Calculated properties

crystal & system & method & minimum W-Ni distance from the solute [Å] & minimum W-Al distance from the solute [Å] & Voronoi volume of the W solute [Å3] \\
\hline
W_Al at the Σ5 (310)[001] STGB of CsCl-type NiAl & most energetically favourable site, 1 impurity atom per 0.78 nm² & r2SCAN & 2.43 & 2.83 & 12.6 \\